Computed values

Q: What does r2SCAN on r2SCAN+rVV10 geometries give for a surface Al atom (bonded to 3 Al, and to O, C and W of the adsorbate; 0.9 Å above the adsorbate-free surface's top heavy atom) beside reacted W(CO)6 (split into C6O5W (on Al) and O (on Al)) on bare Al(111) surface (at a coverage of 0.91/nm²) (remark: other products may be lower)?
A: The ground-state Bader charge of Al is 1.64 e and the q_Bader(Al) with the core hole (hole charge included) is 0.96 e.

Q: What does DFT-r2SCAN give for substitutional Re on the Al site in α-Al₂O₃ (charge +4, atom: Al with 6 O at 1.76 to 2.20 Å, 2.9 Å from the defect)?
A: The ground-state Bader charge of Al is 2.50 e and the change in Al Bader charge relative to the perfect crystal is -0.01 e.